Calculated properties

the RPA on the rivals' mixture (on r2SCAN's orbitals) gives BeB2C2 (Pmmn) an energy above the rivals' mixture by the RPA of -8 meV per atom. the RPA on the rivals' mixture (on r2SCAN's orbitals) predicts that CaO₄Ti₂ (Cmcm, #63) has an energy above the rivals' mixture by the RPA of 20 meV per atom. the RPA on the rivals' mixture (on r2SCAN's orbitals) gives HgSe₃Zn₂ (Cc, #9) an energy above the rivals' mixture by the RPA of 14 meV per atom. the RPA on the rivals' mixture (on r2SCAN's orbitals) gives GaO₃Ti (P3̄, #147) an energy above the rivals' mixture by the RPA of 36 meV per atom.